Q: What does DFT-HSE06 give for Y2In3NpTe6 (yttrium indium neptunium telluride) (C2/m)?
A: The computed band gap is 0.4 eV.

Task: estimate the DFT-HSE06 result for Ni2Pd3Pt3 intermetallic (Immm).
Answer: computed band gap 0.0 eV

Q: What does DFT-HSE06 give for AgAsO2 (C2)?
A: The computed band gap is 3.6 eV.

Q: What does DFT-HSE06 give for Ba6In2O (P21/c)?
A: The computed band gap is 0.0 eV.

Q: What does r2SCAN+rVV10 give for La4CBiTe (Cmcm)?
A: The computed band gap is 0.0 eV.

Task: estimate the DFT-HSE06 result for PbLa2F8 (lead lanthanum fluoride) (C2/m).
Answer: computed band gap 7.0 eV

Task: estimate the DFT-HSE06 result for KS2 (potassium sulfide) (I-42d).
Answer: computed band gap 3.1 eV

Task: estimate the DFT-HSE06 result for TiC2O6 (P2_1/c).
Answer: computed band gap 3.5 eV

Task: estimate the DFT-HSE06 result for Rb6H4S (Cmcm).
Answer: computed band gap 3.4 eV

Q: What does DFT-HSE06 give for Li4Y3PaTe8 (R-3m)?
A: The computed band gap is 0.0 eV.

Q: What does DFT-r2SCAN give for ScIn3S6 (scandium indium sulfide) (P2_1/m)?
A: The computed band gap is 1.6 eV.

Q: What does DFT-HSE06 give for C12H13N3O4S (P-1)?
A: The computed band gap is 2.1 eV.

Q: What does DFT-r2SCAN give for MgRhSn4 intermetallic (I4/mcm)?
A: The computed band gap is 0.0 eV.

Q: What does r2SCAN+rVV10 give for Rb2NaLuCl6 (Fm-3m)?
A: The computed band gap is 5.9 eV.

Q: What does DFT-r2SCAN give for Y2ScAg intermetallic (Imm2)?
A: The computed band gap is 0.0 eV.

Task: estimate the DFT-r2SCAN result for Cd2BiSbO6 (R3).
Answer: computed band gap 2.6 eV

Q: What does DFT-HSE06 give for Ba8Cu8O19 (barium copper oxide) (P1)?
A: The computed band gap is 0.0 eV.

Q: What does DFT-HSE06 give for TlRbIBr (P4/mmm)?
A: The computed band gap is 3.2 eV.

Q: What does DFT-HSE06 give for Cs3PtP2 (cesium platinum phosphide) (C2/c)?
A: The computed band gap is 0.0 eV.

Task: estimate the DFT-HSE06 result for LaAtBr2 (P2_1/m).
Answer: computed band gap 3.5 eV

Task: estimate the r2SCAN+rVV10 result for Eu3CdO (europium cadmium oxide) (Pm-3m).
Answer: computed band gap 0.0 eV

Q: What does DFT-HSE06 give for RbAcMo2O7 (rubidium actinium molybdenum oxide) (P4/mmm)?
A: The computed band gap is 1.8 eV.

Q: What does r2SCAN+U give for NaLiMnO3 (sodium lithium manganese oxide) (C2/m)?
A: The computed band gap is 2.4 eV.

Q: What does DFT-HSE06 give for KYFeCl6 (potassium yttrium iron chloride) (C2)?
A: The computed band gap is 3.8 eV.

Task: estimate the DFT-HSE06 result for RbCdInF6 (rubidium cadmium indium fluoride) (Imma).
Answer: computed band gap 5.4 eV

Task: estimate the r2SCAN+U result for CoCuYBaO5 (P4mm).
Answer: computed band gap 0.4 eV

Q: What does DFT-r2SCAN give for ScZr2Zn9 intermetallic (R-3m)?
A: The computed band gap is 0.0 eV.

Task: estimate the DFT-HSE06 result for MgSe (magnesium selenide) (R-3m).
Answer: computed band gap 3.3 eV
Experimentally, MgSe (zinc blende, F-43m) has a band gap of 4.05 eV (300 K).

Task: estimate the DFT-HSE06 result for BiV3O9 (bismuth vanadium oxide) (C222_1).
Answer: computed band gap 4.0 eV

Task: estimate the DFT-HSE06 result for Bi2ZnTiO6 (Cm).
Answer: computed band gap 2.6 eV

Task: estimate the DFT-HSE06 result for CdMoF6 (cadmium molybdenum fluoride) (R-3).
Answer: computed band gap 2.3 eV

Task: estimate the DFT-HSE06 result for InNpCl5 (indium neptunium chloride) (C2/c).
Answer: computed band gap 2.5 eV